| compound | space group | case | functional | remark | result |
|---|---|---|---|---|---|
| YScAlN3 | P3m1 | neutral Y vacancy (site 2 of 2), 48-atom cell, from the pure elements | SevenNet-l3i5 (machine-learned potential) | - | energy of formation 6.28 eV |
| rhombohedral ordered Sn₀.₂Ge₀.₈Se₀.₈Te₀.₂ | R3m, rhombohedral | - | PBEsol | - | average volume per atom 23.6 Å^3/atom |
| tetragonal Ti₂Pt₉In | P4/mmm, tetragonal | vanadium dopant on a Ti site, 1 of 4 replaced | TM | doubtful | total magnetic moment per cell 0.839 μB |
| orthorhombic SrCaZnP₂ | Cmc2₁, orthorhombic | Y dopant on a Sr site, 1 of 6 replaced | SOGGA11 | - | theoretical largest eigenvalue gap in the neighborhood of the Fermi level 0.967 eV; theoretical HOMO-LUMO energy gap ΔEHL 0.000 eV |